Computed values

HSE06 ΔSCF on r²SCAN+rVV10 geometries gives a surface Hf atom (bonded to 6 O, and to O of the adsorbate; 1.6 Å below the adsorbate-free surface's top heavy atom) beside intact adsorbed SiMe3(OMe) on HfO2(-111) (monoclinic, hydroxylated, 2.3 terminal OH nm⁻² + 2.3 bridging OH nm⁻²) (adsorbed at an areal density of 0.76/nm²) (remark: its lab check passed, but had no case like this; at best metastable, as a reacted form is lower; less sure for a transition metal in a compound) a XPS chemical shift of Hf 4f7/2 from the substrate component of 0.31 eV.